TiSi2 [Fddd], randomly placed Rh atoms on Ti sites, 2.9 per 100 lattice sites, or 9% of the Ti sites / r2SCAN on PBEsol geometries / rough share of the projected density of states at the Fermi level (on Ti): 74 % / rough share of the projected density of states at the Fermi level (on Si): 18 % / rough share of the projected density of states at the Fermi level (on Rh): 8 %
Al (aluminum) [Fm-3m], random distribution of F on the Al sublattice, 12.0 for every 100 atomic sites of the perfect crystal / r2SCAN on PBEsol geometries (remark: the lattice partly rebuilt itself on relaxing) / rough share of the projected density of states at the Fermi level (on Al): 94 % / rough share of the projected density of states at the Fermi level (on F): 6 %
Al3Zr (zirconium trialuminide) [I4/mmm], randomly located carbon interstitial defects (C_i), Strukturbericht D023, 5.8 defects/100 lattice sites / r2SCAN on PBEsol geometries / rough share of the projected density of states at the Fermi level (on Zr): 70 % / rough share of the projected density of states at the Fermi level (on Al): 23 % / rough share of the projected density of states at the Fermi level (on C): 7 %
Mo [Im-3m], randomly placed Ni atoms on Mo sites, 3.0 per 100 lattice sites / r2SCAN on PBEsol geometries / rough share of the projected density of states at the Fermi level (on Mo): 92 % / rough share of the projected density of states at the Fermi level (on Ni): 8 %
TaC (tantalum carbide) [Fm-3m], random distribution of Mo on the Ta sublattice, 12.0 defects per 100 lattice sites, i.e. 24% of the Ta sublattice / r2SCAN on PBEsol geometries / rough share of the projected density of states at the Fermi level (on Ta): 51 % / rough share of the projected density of states at the Fermi level (on C): 14 % / rough share of the projected density of states at the Fermi level (on Mo): 34 %
Ir (iridium) [Fm-3m], random distribution of Sn on the Ir sublattice, 2.9 for every 100 atomic sites of the perfect crystal / r2SCAN on PBEsol geometries / rough share of the projected density of states at the Fermi level (on Ir): 99 % / rough share of the projected density of states at the Fermi level (on Sn): 1 %
Al3Sc [Pm-3m], randomly placed Hf atoms on Sc sites, 2.9 per 100 lattice sites, or 12% of the Sc sites / r2SCAN on PBEsol geometries / rough share of the projected density of states at the Fermi level (on Sc): 64 % / rough share of the projected density of states at the Fermi level (on Al): 28 % / rough share of the projected density of states at the Fermi level (on Hf): 8 %
Co (cobalt) [P63/mmc], randomly located boron interstitial defects (B_i), 12.0 per 100 host sites, ferromagnetic initial configuration / GGA-PBEsol (remark: from only two cells; many defects may have changed form on relaxing; a cell changed shape, which a film might not allow) / rough share of the projected density of states at the Fermi level (on Co): 99 % / rough share of the projected density of states at the Fermi level (on B): 1 %